DFT results

At the r2SCAN level, Hf4Mn2FeCo5 (C2/m) (remark: doubtful) shows an energy of mixing from Hf2MnCo3 and Hf2MnFe3 in the R-3m structure of -8.244 meV/atom.